Computed values

Within r²SCAN+SOC, RhV3Hf2 [R-3m, no. 166] (remark: doubtful: the average over energy may be far from the value at the Fermi level itself, and can even change the other way) is found to have a DOS near EF (about ±0.4 eV) of 0.798 states/eV per atom.
Mg2La4HgSn [Pmmm] was studied in DFT (LDA), where its DOS near EF (about ±0.4 eV) equals 1.040 states/eV per atom.